Simulation summary

| Compound | System | Method | Remark | Result |
|---|---|---|---|---|
| thermal ALD of HfSi on Si-terminated HfSi(210) (axes b < c < a) from HfCp2Cl2, then SiCl4, then H2 | doses: 10 Pa for 2 s then 100 Pa for 10 s then 100 Pa for 10 s, with 5 s purges | a mean-field microkinetic model on rev-vdW-DF2 (worse than guessing on published processes) | this model missed its lab check; the model has no sink for the precursor's carbon, so any that stays limits growth; some by-products' volatility is assumed; no growth of HfSi, with solid HfC favoured; that may be false, as this functional puts deposition too far uphill; not yet steady | net Hf atom uptake per ALD cycle at 200 °C 0.00 atoms/nm²; net Si atom uptake per ALD cycle at 200 °C 0.0094 atoms/nm² |
| thermal ALD of HfN on Hf/N-terminated HfN(100) using HfI<sub>4</sub> and then N<sub>2</sub>H<sub>4</sub> | doses: 10 Pa for 2 s then 100 Pa for 10 s, with 5 s purges | a mean-field microkinetic model on RPBE//rev-vdW-DF2 (worse than guessing on published processes) | this model missed its lab check; the model lacks some of a nitride's states, so a lack of growth may be false; saturation is unsure, as dense layers rebuild the surface; no growth of HfN; that may be false, as this functional puts deposition too far uphill | net Hf atom uptake per ALD cycle at 400 °C 0.073 atoms/nm²; net N atom uptake per ALD cycle at 400 °C 0.097 atoms/nm² |